First-principles data

Formula & Space group & System & Theory & Remark & Result \\
\hline
α-Al2O3 & R-3c & Re on Al's site & r2SCAN meta-GGA & - & nearest-neighbor Re-O distance (charge state +4) 1.81 Å; rhenium displacement from the lattice site in the +4 charge state 0.07 Å; nearest-neighbor Re-O distance (charge state +3) 1.83 Å; rhenium displacement from the lattice site in the +3 charge state 0.05 Å; nearest-neighbor Re-O distance (charge state +2) 1.91 Å; rhenium displacement from the lattice site in the +2 charge state 0.03 Å \\
MgAl2O4 spinel & Fd-3m & Re on Mg's site & HSE06 hybrid DFT & this charge state isn't settled & nearest-neighbor Re-O distance (charge state +2) 1.89 Å; rhenium displacement from the lattice site in the +2 charge state 0.02 Å; nearest-neighbor Re-O distance (charge state +1) 1.98 Å; rhenium displacement from the lattice site in the +1 charge state 0.01 Å; nearest-neighbor Re-O distance (charge state 0) 2.07 Å; rhenium displacement from the lattice site in the 0 charge state 0.01 Å \\
polar orthorhombic zirconium dioxide & - & Re on the Zr site & DD-RSH-CAM & - & nearest-neighbor Re-O distance (charge state -1) 2.02 Å; rhenium displacement from the lattice site in the -1 charge state 0.41 Å; nearest-neighbor Re-O distance (charge state -3) 2.07 Å; rhenium displacement from the lattice site in the -3 charge state 0.74 Å \\
MgO & Fm-3m & Re on Mg's site & r2SCAN meta-GGA & - & nearest-neighbor Re-O distance (charge state 0) 2.18 Å; rhenium displacement from the lattice site in the 0 charge state 0.00 Å; nearest-neighbor Re-O distance (charge state -1) 2.26 Å; rhenium displacement from the lattice site in the -1 charge state 0.00 Å \\